DFT results

GGA-PBEsol predicts that Ru at the Co position (Ru_{Co}) in cobalt disilicide (Fm-3m, no. 225) (remark: not checked against measurements) has a formation energy relative to the most stable Ru site in the extreme Co-rich limit, where a native defect has zero formation energy of 0.59 eV, a formation energy relative to the most stable Ru site in the extreme Si-rich limit, where a native defect has zero formation energy of 0.00 eV and a defect formation energy relative to the lowest-energy Ru site, with chemical potentials halfway between their extremes of 0.16 eV.
GGA-PBEsol gives Ru at the Rh position (Ru_{Rh}) in rhodium aluminide (Pm-3m, no. 221) (remark: not checked against measurements) a formation energy relative to the most stable Ru site in the extreme Rh-rich limit, where a native defect has zero formation energy of 0.00 eV, a formation energy relative to the most stable Ru site in the extreme Al-rich limit, where a native defect has zero formation energy of 0.00 eV and a defect formation energy relative to the lowest-energy Ru site, with chemical potentials halfway between their extremes of 0.00 eV.
GGA-PBEsol predicts that Ru at the Al position (Ru_{Al}) in intermetallic Ni2Al3 (P-3m1, no. 164) (Al 1a site) (remark: not checked against measurements; it's magnetic in only some functionals) has a formation energy relative to the most stable Ru site in the extreme Ni-rich limit, where a native defect has zero formation energy of 3.32 eV, a formation energy relative to the most stable Ru site in the extreme Al-rich limit, where a native defect has zero formation energy of 4.08 eV and a defect formation energy relative to the lowest-energy Ru site, with chemical potentials halfway between their extremes of 3.62 eV.
RPBE gives Ru at the Mo position (Ru_{Mo}) in molybdenum disilicide (I4/mmm, no. 139) (remark: not checked against measurements) a formation energy relative to the most stable Ru site in the extreme Mo-rich limit, where a native defect has zero formation energy of 0.69 eV, a formation energy relative to the most stable Ru site in the extreme Si-rich limit, where a native defect has zero formation energy of 0.00 eV and a defect formation energy relative to the lowest-energy Ru site, with chemical potentials halfway between their extremes of 0.00 eV.
r²SCAN gives Ru at the Al position (Ru_{Al}) in scandium trialuminide (Pm-3m, no. 221) (remark: not checked against measurements) a formation energy relative to the most stable Ru site in the extreme Al-rich limit, where a native defect has zero formation energy of 0.50 eV, a formation energy relative to the most stable Ru site in the extreme Sc-rich limit, where a native defect has zero formation energy of 0.00 eV and a defect formation energy relative to the lowest-energy Ru site, with chemical potentials halfway between their extremes of 0.00 eV.
RPBE predicts that Ru at the Si position (Ru_{Si}) in titanium disilicide (Fddd, no. 70) (a shortest, b intermediate, c longest) (remark: not checked against measurements) has a formation energy relative to the most stable Ru site in the extreme Ti-rich limit, where a native defect has zero formation energy of 0.03 eV, a formation energy relative to the most stable Ru site in the extreme Si-rich limit, where a native defect has zero formation energy of 5.07 eV and a defect formation energy relative to the lowest-energy Ru site, with chemical potentials halfway between their extremes of 2.55 eV.